Calculated properties

DFT-PBEsol predicts that BiCa$_2$SbO$_6$ (C2/m) has a mean distance from the Ca site to its 12 nearest neighbours of 2.926 Å.